DFT results

## KCuC2 (P4/mmm, tetragonal)
r2SCAN meta-GGA results
harmonic average of the effective mass of holes over crystal directions: 1.026 m₀